First-principles data

[DFT-r2SCAN] an extra C atom in amorphous W36Si14N50, in one cell, at the highest saddle of the easiest endless path, with nearby atoms N 1.29, W 2.18, W 2.28 Å away (remark: a learned potential made the glass; no mode is imaginary here, as the unstable one also moves the host): C vib. freq. (lowest of 3, fixed host) = 337 1/cm, ν_2 of C (fixed host, ν_1 ≤ ν_2 ≤ ν_3) = 602 1/cm, carbon vibrational wavenumber in the fixed host (highest of three modes) = 994 1/cm